First-principles data

Task: estimate the HSE (32% exact exchange) defect energies with charge neutrality result for AlGaN of 89.5% aluminum composition grown at 1300 °C and Δμ(N) = −1 eV with 10^17.5 silicon atoms per cm³.
Answer: log₁₀ of the free-electron density n_e in cm⁻³ 17.02, base-10 logarithm of the number of fixed negative charges per cubic centimeter 17.03 and donor chemical potential relative to saturation -0.102 eV

Task: estimate the HSE (32% exact exchange) defect energies with charge neutrality result for 10^18.7 cm⁻³ Si in AlGaN with 90% Al, grown at 1120 °C and Δμ(N) = −0.18 eV.
Answer: log₁₀ of the free-electron density n_e in cm⁻³ 15.28 and donor chemical potential relative to saturation 0.294 eV